Formula & Case & Theory & Remark & Segregation energy from a substitutional site in bulk Ru (negative if bound) [eV] \\
\hline
zirconium impurity at the (11-23)[1-100] symmetric tilt boundary in hexagonal close-packed ruthenium & substituting for Ru 1.7 Å from the boundary plane, one solute atom per 0.83 nm² & r2SCAN & this method missed its lab check & -0.60 \\